r²SCAN predicts that ordered CuIn0.75Al0.25O2 [P2/m] (under an applied pressure of 2 GPa) has a maximum first-shell bond length around oxygen of 2.214 Å and a volumetric change of -1.381 %. GGA-PBE gives ordered Mg0.5Zn0.5O [Cm] (-1.5% [100] uniaxial strain) a maximum first-shell bond length around oxygen of 2.020 Å and an avg. transverse strain ε_T of 0.471 %. GGA-PBEsol predicts that beta-ZnP2O6 (+2% [100] uniaxial strain) has a maximum first-shell bond length around oxygen of 1.617 Å and an avg. transverse strain ε_T of -0.459 %. GGA-PBE predicts that ordered Ga1.5Al0.5O3 [Cm] ((001) in-plane biaxial strain of +2%) has a maximum first-shell bond length around oxygen of 2.126 Å and a strain perpendicular to the (001) plane of -1.051 %. GGA-PBEsol gives ZrSi2O6 [C222] ((001) in-plane biaxial strain of -1.2%) a maximum first-shell bond length around oxygen of 1.623 Å and a strain perpendicular to the (001) plane of 1.537 %. GGA-PBE predicts that ordered Zr0.25Ti0.75O2 [P1] ((001) in-plane biaxial strain of -0.5%) has a maximum first-shell bond length around oxygen of 2.192 Å and a strain perpendicular to the (001) plane of 0.546 %. r²SCAN predicts that Ba3HfTi2O9 [Pmm2] (+1.6% [010] uniaxial strain) has a maximum first-shell bond length around oxygen of 2.140 Å and an avg. transverse strain ε_T of -0.441 %. GGA-PBE gives SrSnO3 [Imma] (+2.4% [100] uniaxial strain) a maximum first-shell bond length around oxygen of 2.106 Å and an avg. transverse strain ε_T of -0.517 %. GGA-PBE gives SiO2 [C2] ((001) in-plane biaxial strain of +2%) a maximum first-shell bond length around oxygen of 1.657 Å and a strain perpendicular to the (001) plane of -1.564 %. GGA-PBEsol predicts that Ge3HfO8 [Immm] (-0.75% [010] uniaxial strain) has a maximum first-shell bond length around oxygen of 2.039 Å and an avg. transverse strain ε_T of 0.144 %. rev-vdW-DF2 gives Sn2OF2 [C2/m] ((100) in-plane biaxial strain of +1.6%) a maximum first-shell bond length around oxygen of 2.129 Å and a strain perpendicular to the (100) plane of -1.313 %. GGA-PBEsol predicts that TaNbO5 [Pmc21] (-1.5% uniaxial strain along [100]) has a maximum first-shell bond length around oxygen of 2.116 Å and an avg. transverse strain ε_T of 0.263 %. GGA-PBE predicts that ordered Ge0.5Si0.5O2 [Fmmm] (under an applied pressure of 6 GPa) has a maximum first-shell bond length around oxygen of 1.729 Å and a volumetric change of -5.012 %. GGA-PBE predicts that orthorhombic SrCuO2 ((001) in-plane biaxial strain of -1%) has a maximum first-shell bond length around oxygen of 2.010 Å. GGA-PBEsol gives ScTaO4 [Cmc2_1] a maximum first-shell bond length around oxygen of 2.194 Å. GGA-PBE predicts that Ba3SrO2I4 [Cm] (-1.2% uniaxial strain along [010]) has a maximum first-shell bond length around oxygen of 2.555 Å and an avg. transverse strain ε_T of 0.455 %. GGA-PBE gives AlTaO4 [Cmc2_1] (+3% [001] uniaxial strain) a maximum first-shell bond length around oxygen of 2.008 Å and an avg. transverse strain ε_T of -0.657 %. GGA-PBE predicts that CdZn2O3 [Cm] (+1.5% [100] uniaxial strain) has a maximum first-shell bond length around oxygen of 2.232 Å and an avg. transverse strain ε_T of -0.561 %. GGA-PBEsol predicts that ordered Mg0.25Cd0.5Zn0.25O [Pm] ((001) in-plane biaxial strain of +1.2%) has a maximum first-shell bond length around oxygen of 2.232 Å and a strain perpendicular to the (001) plane of -1.346 %. GGA-PBEsol gives ordered Sn0.5Si0.5O2 [P2_1] (+0.75% [001] uniaxial strain) a maximum first-shell bond length around oxygen of 1.641 Å. GGA-PBE gives TiV2NbO8 [Pmmm] (-1.6% [100] uniaxial strain) a maximum first-shell bond length around oxygen of 2.013 Å and an avg. transverse strain ε_T of 0.510 %. GGA-PBEsol gives Mg2Zn5O7 [Cm] ((001) in-plane biaxial strain of -1.2%) a maximum first-shell bond length around oxygen of 1.978 Å and a strain perpendicular to the (001) plane of 1.137 %. rev-vdW-DF2 gives Ni3GeO4 [Cm] (-2% [001] uniaxial strain) a maximum first-shell bond length around oxygen of 2.393 Å and an avg. transverse strain ε_T of 0.706 %. GGA-PBEsol predicts that monoclinic GaAlO3 [C2/m] ((001) in-plane biaxial strain of -2%) has a maximum first-shell bond length around oxygen of 2.043 Å and a strain perpendicular to the (001) plane of 1.299 %. r²SCAN gives MgGeO3 [Cm] (remark: doubtful: the result may have an error that comes from the set-up or the analysis) a maximum first-shell bond length around oxygen of 2.149 Å. GGA-PBE predicts that Nb3WO8 [P2/m] (under an applied pressure of 5 GPa) has a maximum first-shell bond length around oxygen of 2.082 Å and a volumetric change of -1.925 %. GGA-PBEsol predicts that NaH2OCl [Cmcm] has a maximum first-shell bond length around oxygen of 0.995 Å. r²SCAN gives SrPbTi2O6 [Pmm2] a maximum first-shell bond length around oxygen of 1.998 Å. GGA-PBEsol gives ordered BaZr0.5Ti0.5O3 [Amm2] a maximum first-shell bond length around oxygen of 2.114 Å. GGA-PBEsol gives YLuTa2O8 [P2] (at 1.5 GPa) a maximum first-shell bond length around oxygen of 1.980 Å and a volumetric change of -0.992 %. GGA-PBEsol predicts that ordered In0.5GaAl0.5O3 [Cm] (+2% [010] uniaxial strain) has a maximum first-shell bond length around oxygen of 2.203 Å and an avg. transverse strain ε_T of -0.548 %. GGA-PBEsol predicts that InGaO3 [Cm] (-0.8% [001] uniaxial strain) has a maximum first-shell bond length around oxygen of 2.192 Å and an avg. transverse strain ε_T of 0.406 %.